[GGA-PBEsol] Fe4CoAl5 [P4/mmm], point defect Au_Co, 1 in 4: electronic DOS in a window of about ±0.4 eV centered on the Fermi energy = 0.948 states/eV per atom, spin polarization near EF = -48.21 %, largest atomic spin magnetic moment = 1.104 μB
[r²SCAN] La5As4Bi [R-3m], point defect V_La⁰ (site 1 of 3), 40-atom cell: electronic DOS in a window of about ±0.4 eV centered on the Fermi energy = 0.440 states/eV per atom
[MS-PBEl] Ta2WB6 [R-3m]: electronic DOS in a window of about ±0.4 eV centered on the Fermi energy = 0.343 states/eV per atom, TaB2–WB2 mixing energy (P6/mmm endmembers as reference) = -0.417 meV atom⁻¹
[HSE] Ti8CN4 [P-4m2], point defect W_Ti (site 1 of 4), 1 in 16: electronic DOS in a window of about ±0.4 eV centered on the Fermi energy = 0.371 states/eV per atom
[r2SCAN+SOC] TiNb2Si2 [P4/mbm]: electronic DOS in a window of about ±0.4 eV centered on the Fermi energy = 0.331 states/eV per atom
[PBEsol+SOC] Ta2Si [Pnma], Co substituting for Ta (10-fold site), 1 in 16: electronic DOS in a window of about ±0.4 eV centered on the Fermi energy = 0.486 states/eV per atom, net μ_spin per cell = 1.207 μB, largest atomic spin magnetic moment = 0.877 μB, largest magnitude of the atomic orbital moment μL = 0.079 μB
[HSE06+D3(BJ)] ZrSnS3Te [P3m1], point defect V_S⁰ (site 2 of 3), 24-atom cell: electronic DOS in a window of about ±0.4 eV centered on the Fermi energy = 0.122 states/eV per atom
[r²SCAN] Nb3FeNi [Fmmm]: electronic DOS in a window of about ±0.4 eV centered on the Fermi energy = 1.091 states/eV per atom
[LDA] RuRh2Al3 [P4/mmm]: electronic DOS in a window of about ±0.4 eV centered on the Fermi energy = 0.314 states/eV per atom
[GGA-PBEsol] Y2Pd4GaSn3 [C222]: electronic DOS in a window of about ±0.4 eV centered on the Fermi energy = 0.518 states/eV per atom
[r2SCAN-L] D022 NbPd3, point defect Hf_Pd (site 1 of 2), 1 in 27: electronic DOS in a window of about ±0.4 eV centered on the Fermi energy = 0.569 states/eV per atom
[GGA-PBEsol] La6Al7 [R-3m], point defect Gd_La (16-fold site), 1 in 12: electronic DOS in a window of about ±0.4 eV centered on the Fermi energy = 0.757 states/eV per atom, spin polarization near EF = -3.89 %, net μ_spin per cell = 7.087 μB, largest atomic spin magnetic moment = 7.006 μB
[r²SCAN] TiAl3-type Pd3In, point defect Hg_In, 1 in 8: electronic DOS in a window of about ±0.4 eV centered on the Fermi energy = 0.517 states/eV per atom
[r2SCAN+rVV10] V5Mn6Ga [C2/m] (remark: doubtful): electronic DOS in a window of about ±0.4 eV centered on the Fermi energy = 0.522 states/eV per atom, spin polarization near EF = 8.23 %, largest atomic spin magnetic moment = 2.866 μB
[HSE] WCrB [Immm], point defect V_W⁰, 30-atom cell: electronic DOS in a window of about ±0.4 eV centered on the Fermi energy = 0.364 states/eV per atom
[MS-PBEl] CrCo5As [P4/mmm] (remark: doubtful): electronic DOS in a window of about ±0.4 eV centered on the Fermi energy = 0.776 states/eV per atom, spin polarization near EF = -62.42 %, largest atomic spin magnetic moment = 2.032 μB
[GGA-PBEsol] Pd25Ge9 [P-3], point defect Si_Ge (8-fold site), 1 in 9: electronic DOS in a window of about ±0.4 eV centered on the Fermi energy = 0.434 states/eV per atom
[optB88-vdW] Bi2Te3-type indium sesquitelluride, point defect Ta_In, 12.5% Ta: electronic DOS in a window of about ±0.4 eV centered on the Fermi energy = 0.361 states/eV per atom
[rVV10] NbW2S5Te [Cm], point defect As_S (site 2 of 5), 6.67% As: electronic DOS in a window of about ±0.4 eV centered on the Fermi energy = 0.494 states/eV per atom
[r2SCAN+SOC] La3AlO [Pm-3m], point defect Al_La⁰, 40-atom cell: electronic DOS in a window of about ±0.4 eV centered on the Fermi energy = 0.658 states/eV per atom
[GGA-PBEsol] Ca6Ti11SbO24 [Cm]: electronic DOS in a window of about ±0.4 eV centered on the Fermi energy = 0.406 states/eV per atom
[HISS] Hf3SnSe6Te2, sheet: electronic DOS in a window of about ±0.4 eV centered on the Fermi energy = 0.070 states/eV per atom
[r2SCAN+SOC] AuCu5Sn4 [P1]: electronic DOS in a window of about ±0.4 eV centered on the Fermi energy = 0.299 states/eV per atom
[r2SCAN+rVV10] Ge2BiGaTe5 [R3m], point defect Al_Ge (site 1 of 2), 12.5% Al: electronic DOS in a window of about ±0.4 eV centered on the Fermi energy = 0.306 states/eV per atom